DFT results

r2SCAN+rVV10 predicts that Be1 S5 Se3 Zn7 (P3m1) has a computed band gap of 2.23 eV.